First-principles data

1. fluorinated wurtzite ZnO(0001), with 5.6 bridging F per nm², recoil ejection of ZnF from the surface, kick along the outward normal to the group ZnF as a whole with ligands that it shared with its neighbours, which has 3 Zn-O, 1 Zn-F and 2 F-Zn bonds to the surface and whose Zn lies 1.10 Å below the highest atom, 1.08 nm² cell at 0 K: DFT-r2SCAN average Zn-O bond length to the surface before the kick 2.03 angstrom, Zn–F bond length to the surface before the recoil 2.19 angstrom, average F-Zn bond length to the surface before the kick 2.15 angstrom, Zn-F bond length within the group before the kick 2.17 angstrom, summed Bader atomic charges of the moiety before the momentum kick 0.58 e, q_Bader of the kicked Zn (before the kick) 1.36 e
2. a-InZnO (In:Zn = 5:1), O atom (bonded to 3 In; 3.51 Å from the defect) at interstitial H (charge +1; as a hydroxyl; nearest metals Zn at 2.3 Å, Zn at 2.3 Å, In at 2.5 Å, In at 2.6 Å and In at 2.7 Å): HSE06 on r2SCAN geometries (remark: such values missed their lab check; a learned potential made the glass; the sign means little, as η is near 1) oxygen-17 quadrupolar coupling C_Q 4.65 MHz
3. bare Ir(111), ordered monolayer of the phosphonic acid C11H23O3P (R-PO(OH)2 → RPO3H* + ½ H2, R = undec-10-enyl), 3.93 molecules per nm², 1 per cell: optB88-vdW on rev-vdW-DF2 geometries (remark: this kind of calculation missed its lab check; such changes were mostly too negative; noisy by about 0.05 eV) work-function modification Δϕ due to the coating -1.81 eV
4. initially bare Rh(111), after adsorbing 5.4 I per nm², reaction 1/2 I2(g) → I(surface), 0.75 nm² cell: RPBE//r2SCAN+rVV10 (remark: r2SCAN+rVV10 missed its lab check; r2SCAN+rVV10's magnetism here may be an artefact) mean ΔE_rxn from zero up to this coverage -1.46 eV, average ΔE of reaction over the coverage range from 4.0 per nm² to the present coverage -1.23 eV
5. Nb2N (P-31m, trigonal), chlorine interstitial defect, another low site, Cl next to 6 Nb and 1 N, host N displaced off the lattice sites, 2.07 Å from the nearest ideal Nb site: PBEsol on rescaled r2SCAN geometries (remark: not checked against measurements; the lowest interstitial has a host atom off its site, which may take a high barrier to reach) energy above the r2SCAN ground-state configuration (Cl coordinated by 6 Nb and 1 N, host N displaced from its lattice position, ZPE not included) 0.04 eV
6. reaction Ru(PhEt)(chd)* + O* → Ru(cyclo[C(CH2CH2)CHCHCHCHCH])(chd)* + OH* on Ru(10-15), PhEt: ethylbenzene, chd: 1,3-cyclohexadiene: harmonic transition-state theory on rev-vdW-DF2 (remark: this method missed its lab check on barriers; a bond is so stretched that an adsorbate may be little more than its pieces; an adsorbate's ring lies on the surface, and has nearly left its metal) log10 of the forward rate coefficient in s⁻¹ per surface site at 200 °C, for unit coverages of the reactants -4.6, log10 of the forward rate coefficient in s⁻¹ per surface site at 300 °C, for unit coverages of the reactants -1.8, log10 of the forward rate coefficient in s⁻¹ per surface site at 400 °C, for unit coverages of the reactants 0.2
7. a-GaZnO (Ga:Zn = 2:1), O atom (neighbours Ga at 1.82 Å (which has 4 O), Ga at 1.88 Å (5 O), Zn at 1.97 Å (5 O); 2.64 Å from the defect) at an O vacancy holding one H (charge -1; as H on metal; the missing O was bonded to 2 Ga and 1 Zn; nearest metals Ga at 1.7 Å, Zn at 2.0 Å, Ga at 2.5 Å, Zn at 3.0 Å and Ga at 3.1 Å): HSE06 on r2SCAN geometries (remark: such values missed their lab check; a learned potential made the glass; metals trap two of the electrons) oxygen-17 quadrupolar coupling C_Q 5.75 MHz, η (EFG) 0.33
8. Si dangling bond (backed by two O and one Si) with added O near the interface of SiO2 on Si(001) (model 2), 0.9 Å into the amorphous SiO2 from interface 1: DFT-HSE06 (remark: one site in one model; the defect moves or rebonds away from this site; the site was built around H, so may be tight; a lower structure may be missing; the passivant also bonds to other atoms; not checked against measurements) oxygen binding energy (positive when bound, relative to the free atom) for a charge-conserving reaction at q = +1 5.48 eV, O binding energy with respect to the isolated atom, Fermi energy at the valence-band edge of Si (positive if binding is favourable) 5.48 eV, binding energy relative to an isolated O atom with the Fermi level at Si midgap (positive = bound) 5.48 eV, Eb vs. free O atom (EF = EC of Si, positive if bound) 6.22 eV
9. monoclinic Ga2O3, silicon dopant on a gallium site next to a carbon dopant on an oxygen site, charge 0, at a 3-fold site of O and a 4-fold site of Ga, C1 symmetry, local vibrational mode: the 4th highest of 4: DFT-r2SCAN (remark: its lab check passed, but had no case like this; may lie within the host's longitudinal optical band) change in harmonic wavenumber when the defect's silicon-28 atom is replaced by silicon-30 -6.6 cm^-1, harmonic isotopic shift Δν relative to ¹²C on ¹³C labeling of the defect's C atom -0.6 cm^-1
10. Pd (Fm-3m, cubic), iodine interstitial defect, another low site, I next to 7 Pd, 1.79 Å from the nearest ideal Pd site: PBEsol on rescaled r2SCAN geometries (remark: not checked against measurements; run without spin, though r2SCAN would give the crystal moments; the small cell strains the interstitial, raising its energy) energy relative to r2SCAN's most stable site (I next to 10 Pd, host Pd displaced off the lattice sites), without zero-point energy 0.06 eV
11. inward hopping of S at the Si termination of IrSi(011), axes b < a < c, 1.3 S atoms/nm², from its most stable site on the surface to that up to 2.15 Å deep: r2SCAN+rVV10 + harmonic transition-state theory on rescaled rev-vdW-DF2 geometries and vibrations (remark: not checked against measurements; a whole plane shifted sideways, so it may depend on the slab's size; a lower route may have been missed; the saddle leads to a state with a displaced host atom) decimal logarithm of the rate constant k in reciprocal seconds at 200 °C -37.5, decimal logarithm of the rate constant k in reciprocal seconds at 300 °C -28.7, decimal logarithm of the rate constant k in reciprocal seconds at 400 °C -22.6
12. Ir_i in amorphous Si2N2O, charge +3, Fermi level at mid-gap, mean over cells' lowest sites: PBEsol on r2SCAN geometries (remark: not checked against measurements; a learned potential made the glass; the guest binds to a flaw of the glass in some cells) formation energy in the Ir-rich limit (bulk Ir reference) 8.13 eV, solution energy referenced to the isolated Ir atom -0.24 eV